La$_3$RhPt$_2$In$_3$ [P$\bar{6}$2m] / r2SCAN / field gradient Vzz (Pt) 36.8 ×10²¹ V/m² / field gradient's asymmetry (Pt) 0.00